{"formula": "NiCp2 adsorbed on bare Cu(111)", "case": "molecularly adsorbed at 1.14 per nm²", "xc": "r2SCAN+rVV10", "sum of the net atomic Bader charges over the adsorbate [e]": 0.08, "ΔΦ_ads [eV]": -1.31, "absolute value of the Hirshfeld magnetic moment on the adsorbate [μ_B]": 1.69}
{"formula": "Si2 adsorbed on Ru/Si-terminated CsCl-type RuSi(110)", "xc": "rev-vdW-DF2", "Bader net charge Q_ads [e]": 0.56, "adsorption-induced work function change at a coverage of one adsorbate per 0.97 nm² [eV]": -0.16, "largest harmonic frequency of the adsorbed species [cm^-1]": 314}